Calculated properties

Formula & Symmetry & Case & Method & Substitution energy [eV] \\
\hline
Cu2ZnSnSe3Te & Cm & Mg substituting for Zn, 1 in 4 & GGA-PBEsol & -0.92 \\